Task: estimate the r²SCAN-D4//ωB97X-D3(BJ) result for the appearance of F⁺ from gaseous ZrF2Cl2 under electron impact (co-products: ZrFCl2 + 2 e⁻) (remark: not checked against measurements).
Answer: thermochemical threshold energy at 0 K 24.11 eV

Task: estimate the PBE0-D3(BJ)//ωB97X-D3(BJ) result for the gas-phase dissociative electron attachment e⁻ + SnMe3(GeH3) → SnMe3⁻ + GeH3 (remark: not checked against measurements).
Answer: thermochemical threshold energy at 0 K 1.29 eV